r²SCAN+rVV10 gives the Zr_Bi defect (site 2 of 2) in a sheet of InBi2SbS2Te4 (site fraction 1/4) (remark: doubtful: it includes the strain energy of another functional's geometry) a substitution energy of -2.4 eV. PET-OMAD-S (machine-learned potential) predicts that Al substituting for In in Sc3InN4 (space group C2/m) (1 in 6) has a substitution energy of -2.5 eV. PET-MAD-S 1.6 (machine-learned potential) predicts that the Ga_Si defect in Co4SiGe3 (space group R3) (site fraction 1/4) has a substitution energy of 0.3 eV. SevenNet-0 (machine-learned potential) predicts that W substituting for Ta in HfTaMoSi6 (space group P2) (1 in 4) has a substitution energy of 0.1 eV. SevenNet-0 (machine-learned potential) gives In substituting for Hf in HfSe2 (space group P-3m1) (under -1.5% of biaxial strain in the (0001) plane, 1 in 9) (remark: doubtful: it includes the strain energy of another functional's geometry) a substitution energy of 2.9 eV. DFT (PBEsol) predicts that the Lu_Ca defect in GaAgCaSb2 (space group P3m1) (site fraction 1/6) has a substitution energy of 0.2 eV. DFT (PBEsol) gives the Te_As defect (site 2 of 3) in Ga4As3Sb (space group R3m) (site fraction 1/12) (remark: doubtful) a substitution energy of 0.5 eV. MACE-MPA-0 (machine-learned potential) predicts that the W_Zr defect in A15 SnZr3 (site fraction 1/24) has a substitution energy of 1.0 eV. DFT (PBEsol) predicts that O substituting for N in WC-type NbN (space group P-6m2) (1 in 18) has a substitution energy of -1.0 eV. DFT (PBE) predicts that the Si_B defect in zinc-blende boron antimonide (site fraction 1/16) has a substitution energy of 1.2 eV. PBE+D3(BJ) gives the As_Se defect (site 3 of 4) in TiHf3Se8 (space group P2/m) (site fraction 1/16) a substitution energy of 1.8 eV. DFT (PBE) predicts that the Sn_In defect (next to 4 Sb) in Ga3In3P2Sb4 (space group P2) (site fraction 1/6) (remark: doubtful) has a substitution energy of 0.2 eV. DFT (PBEsol) predicts that the Zn_Si defect in fluorite-type cobalt disilicide (space group Fm-3m) (site fraction 1/16) has a substitution energy of 1.4 eV. DFT (r2SCAN) predicts that the Zn_Na defect in calcite-type sodium nitrate (site fraction 1/8) has a substitution energy of 3.1 eV. rev-vdW-DF2 predicts that the S_C defect (next to 1 Hf, 2 Nb and 3 Ta) in NbTa2Hf2C5 (space group C2/m) (site fraction 1/15) (remark: doubtful: it includes the strain energy of another functional's geometry) has a substitution energy of 0.5 eV. optB88-vdW gives O substituting for N (site 2 of 4) in GeSi2N4 (space group P21/m) (1 in 16) (remark: doubtful: it includes the strain energy of another functional's geometry) a substitution energy of 0.9 eV.